{"compound": "lone Li atom on a substrate-free pristine 1H-MoSe2 single layer", "method": "r2SCAN+rVV10", "remark": "this method missed its lab check", "−ΔE_ads at the most stable site, relative to the free atom [eV]": 1.60, "energy at the top of the pass-through barrier, relative to the atom far from the sheet [eV]": 1.14, "ΔE at the most stable site vs. bulk Li [eV]": 0.02, "transition-state energy for passing through the sheet, relative to bulk Li [eV]": 2.76}
{"compound": "Cu", "space_group": "Fm-3m", "system": "N-O pair (interstitial N and interstitial O), 108-site supercell", "method": "RPBE on rescaled r2SCAN geometries", "remark": "not checked against measurements", "binding energy of the lowest-energy configuration found (positive = attractive) [eV]": 0.078}
{"compound": "Sb single atom + 2 V_Se (adjacent, both top layer) in free-standing 1H-WSe2 monolayer", "method": "HSE06+rVV10 on r2SCAN+rVV10 geometries", "remark": "the same calculation in r2SCAN+rVV10 missed its lab check", "−ΔE_ads at the most stable site, relative to the free atom [eV]": 3.86, "energy at the top of the pass-through barrier, relative to the atom far from the sheet [eV]": 1.88, "ΔE at the most stable site, relative to an adatom on the defect-free sheet [eV]": -3.55, "energy relative to an adatom on the pristine sheet at the transition state for passing through [eV]": 2.18}
{"compound": "Al", "space_group": "Fm-3m", "system": "B-N pair (interstitial B and interstitial N), 108-site supercell, 3.27 Å apart, sharing 1 host neighbour, B beside 6 Al, N beside 4 Al", "method": "PBEsol on rescaled r2SCAN geometries", "remark": "not checked against measurements; takes r2SCAN's k-mesh correction, which is too large for this functional", "E_b (positive if bound) [eV]": 0.212}
{"compound": "single Ru adatom on a free-standing pristine GaS monolayer", "method": "r2SCAN+rVV10", "remark": "this method missed its lab check", "−ΔE_ads at the most stable site, relative to the free atom [eV]": 4.90, "ΔE at the most stable site vs. bulk Ru [eV]": 1.77}
{"compound": "Pd adatom on substrate-free graphene with a nanopore of four missing atoms (one C and its three nearest neighbours)", "method": "RPBE on r2SCAN+rVV10 geometries", "remark": "the same calculation in r2SCAN+rVV10 missed its lab check", "−ΔE_ads at the most stable site, relative to the free atom [eV]": 2.09, "ΔE at the most stable site, relative to an adatom on the defect-free sheet [eV]": -1.44}
{"compound": "one Bi atom on a free-standing trigonal-prismatic (1H) WSe2 monolayer with two adjacent Se top-bottom pairs missing", "method": "RPBE on r2SCAN+rVV10 geometries", "remark": "the same calculation in r2SCAN+rVV10 missed its lab check", "−ΔE_ads at the most stable site, relative to the free atom [eV]": 1.91, "energy at the top of the pass-through barrier, relative to the atom far from the sheet [eV]": 0.79, "ΔE at the most stable site, relative to an adatom on the defect-free sheet [eV]": -1.97, "energy relative to an adatom on the pristine sheet at the transition state for passing through [eV]": 0.73}
{"compound": "one hafnium atom on an unsupported 1H-phase MoSe2 monolayer with one selenium vacancy on the upper side", "method": "HSE06+rVV10 on r2SCAN+rVV10 geometries", "remark": "the same calculation in r2SCAN+rVV10 missed its lab check", "−ΔE_ads at the most stable site, relative to the free atom [eV]": 7.21, "ΔE at the most stable site, relative to an adatom on the defect-free sheet [eV]": -5.00}
{"compound": "one Rh atom on free-standing monolayer 1H-MoS2 with O in place of both S atoms of one column", "method": "rev-vdW-DF2 on r2SCAN+rVV10 geometries", "remark": "the same calculation in r2SCAN+rVV10 missed its lab check; a site away from the opening is lower", "−ΔE_ads at the most stable site, relative to the free atom [eV]": 2.89, "ΔE at the most stable site, relative to an adatom on the defect-free sheet [eV]": 0.40}
{"compound": "single Cu atom on freestanding pristine monolayer 1T-PtS2", "method": "RPBE on r2SCAN+rVV10 geometries", "remark": "the same calculation in r2SCAN+rVV10 missed its lab check", "−ΔE_ads at the most stable site, relative to the free atom [eV]": 1.28, "energy at the top of the pass-through barrier, relative to the atom far from the sheet [eV]": 1.11}
{"compound": "single In atom on freestanding h-BN monolayer with a 21.8° tilt grain boundary of pentagon-heptagon (5-7) pairs containing B-B bonds", "method": "HSE06+rVV10 on r2SCAN+rVV10 geometries", "remark": "the same calculation in r2SCAN+rVV10 missed its lab check", "−ΔE_ads at the most stable site, relative to the free atom [eV]": 0.73, "energy at the top of the pass-through barrier, relative to the atom far from the sheet [eV]": 6.29, "ΔE at the most stable site, relative to an adatom on the defect-free sheet [eV]": -0.43, "energy relative to an adatom on the pristine sheet at the transition state for passing through [eV]": 6.59}
{"compound": "single Ru adatom on suspended monolayer 1H (trigonal prismatic) MoS2 with one Mo site occupied by Nb", "method": "rev-vdW-DF2 on r2SCAN+rVV10 geometries", "remark": "the same calculation in r2SCAN+rVV10 missed its lab check", "−ΔE_ads at the most stable site, relative to the free atom [eV]": 4.11, "energy at the top of the pass-through barrier, relative to the atom far from the sheet [eV]": -1.12, "ΔE at the most stable site, relative to an adatom on the defect-free sheet [eV]": -0.91, "energy relative to an adatom on the pristine sheet at the transition state for passing through [eV]": 2.08}
{"compound": "single Li atom on suspended monolayer h-BN with a six-atom nanopore (one ring missing)", "method": "HSE06+rVV10 on r2SCAN+rVV10 geometries", "remark": "the same calculation in r2SCAN+rVV10 missed its lab check", "−ΔE_ads at the most stable site, relative to the free atom [eV]": 3.59, "ΔE at the most stable site, relative to an adatom on the defect-free sheet [eV]": -3.46}
{"compound": "one Zn atom on a free-standing trigonal-prismatic (1H) WSe2 monolayer with two adjacent Se top-bottom pairs missing", "method": "HSE06+rVV10 on r2SCAN+rVV10 geometries", "remark": "the same calculation in r2SCAN+rVV10 missed its lab check", "−ΔE_ads at the most stable site, relative to the free atom [eV]": 1.52, "energy at the top of the pass-through barrier, relative to the atom far from the sheet [eV]": -0.52, "ΔE at the most stable site, relative to an adatom on the defect-free sheet [eV]": -1.30, "energy relative to an adatom on the pristine sheet at the transition state for passing through [eV]": -0.30}
{"compound": "one silver atom on an unsupported 1H-phase MoS2 monolayer with one sulfur vacancy on the upper side", "method": "r2SCAN+rVV10", "remark": "this method missed its lab check", "−ΔE_ads at the most stable site, relative to the free atom [eV]": 2.66, "energy at the top of the pass-through barrier, relative to the atom far from the sheet [eV]": 3.55, "ΔE at the most stable site vs. bulk Ag [eV]": 0.51, "transition-state energy for passing through the sheet, relative to bulk Ag [eV]": 6.72, "ΔE at the most stable site, relative to an adatom on the defect-free sheet [eV]": -1.79, "energy relative to an adatom on the pristine sheet at the transition state for passing through [eV]": 4.42}
{"compound": "Bi single atom + 2 V_S (adjacent, both top layer) in free-standing 1H-MoS2 monolayer", "method": "rev-vdW-DF2 on r2SCAN+rVV10 geometries", "remark": "the same calculation in r2SCAN+rVV10 missed its lab check", "−ΔE_ads at the most stable site, relative to the free atom [eV]": 3.16, "energy at the top of the pass-through barrier, relative to the atom far from the sheet [eV]": 3.44, "ΔE at the most stable site, relative to an adatom on the defect-free sheet [eV]": -2.76, "energy relative to an adatom on the pristine sheet at the transition state for passing through [eV]": 3.84}
{"compound": "lone Ga atom on a substrate-free pristine 1H-WS2 single layer", "method": "r2SCAN+rVV10", "remark": "this method missed its lab check", "−ΔE_ads at the most stable site, relative to the free atom [eV]": 0.96, "energy at the top of the pass-through barrier, relative to the atom far from the sheet [eV]": 4.65, "ΔE at the most stable site vs. bulk Ga [eV]": 2.07, "transition-state energy for passing through the sheet, relative to bulk Ga [eV]": 7.68}
{"compound": "one Bi atom on free-standing single-layer 1T-PtSe2 with one Pt atom removed", "method": "RPBE on r2SCAN+rVV10 geometries", "remark": "the same calculation in r2SCAN+rVV10 missed its lab check; a much deeper state that heals the lattice may be missing", "−ΔE_ads at the most stable site, relative to the free atom [eV]": 2.33, "ΔE at the most stable site, relative to an adatom on the defect-free sheet [eV]": -2.12}
{"compound": "one Ti atom on free-standing graphene with a divacancy whose 4 rim atoms are alternately substituted by N and O", "method": "HSE06+rVV10 on r2SCAN+rVV10 geometries", "remark": "the same calculation in r2SCAN+rVV10 missed its lab check", "−ΔE_ads at the most stable site, relative to the free atom [eV]": 5.11, "energy at the top of the pass-through barrier, relative to the atom far from the sheet [eV]": -4.70, "ΔE at the most stable site, relative to an adatom on the defect-free sheet [eV]": -3.77, "energy relative to an adatom on the pristine sheet at the transition state for passing through [eV]": -3.36}
{"compound": "one Ru atom on free-standing monolayer h-BN with a single B vacancy, at 6% biaxial tension", "method": "HSE06+rVV10 on r2SCAN+rVV10 geometries", "remark": "the same calculation in r2SCAN+rVV10 missed its lab check", "−ΔE_ads at the most stable site, relative to the free atom [eV]": 8.83, "energy at the top of the pass-through barrier, relative to the atom far from the sheet [eV]": -8.13, "ΔE at the most stable site, relative to an adatom on the defect-free sheet [eV]": -7.47, "energy relative to an adatom on the pristine sheet at the transition state for passing through [eV]": -6.77}
{"compound": "lone molybdenum adatom on suspended monolayer 1H-WS2 with one oxygen dopant replacing an S atom of the upper face", "method": "rev-vdW-DF2 on r2SCAN+rVV10 geometries", "remark": "the same calculation in r2SCAN+rVV10 missed its lab check; a lower state that displaces an atom of the sheet isn't counted", "−ΔE_ads at the most stable site, relative to the free atom [eV]": 2.41, "ΔE at the most stable site, relative to an adatom on the defect-free sheet [eV]": -1.44}
{"compound": "Sr single atom on defective free-standing 1H-MoS2 monolayer with one missing Mo atom", "method": "HSE06+rVV10 on r2SCAN+rVV10 geometries", "remark": "the same calculation in r2SCAN+rVV10 missed its lab check", "−ΔE_ads at the most stable site, relative to the free atom [eV]": 5.58, "energy at the top of the pass-through barrier, relative to the atom far from the sheet [eV]": -4.70, "ΔE at the most stable site, relative to an adatom on the defect-free sheet [eV]": -3.94, "energy relative to an adatom on the pristine sheet at the transition state for passing through [eV]": -3.06}
{"compound": "Sb adatom on substrate-free graphene with a nanopore of four missing atoms (one C and its three nearest neighbours)", "method": "RPBE on r2SCAN+rVV10 geometries", "remark": "the same calculation in r2SCAN+rVV10 missed its lab check", "−ΔE_ads at the most stable site, relative to the free atom [eV]": 1.26, "energy at the top of the pass-through barrier, relative to the atom far from the sheet [eV]": 1.10, "ΔE at the most stable site, relative to an adatom on the defect-free sheet [eV]": -1.35, "energy relative to an adatom on the pristine sheet at the transition state for passing through [eV]": 1.02}
{"compound": "lone Co atom on a substrate-free pristine 1H-MoSe2 single layer", "method": "r2SCAN+rVV10", "remark": "this method missed its lab check", "−ΔE_ads at the most stable site, relative to the free atom [eV]": 2.00, "energy at the top of the pass-through barrier, relative to the atom far from the sheet [eV]": -1.19, "ΔE at the most stable site vs. bulk Co [eV]": 2.89, "transition-state energy for passing through the sheet, relative to bulk Co [eV]": 3.70}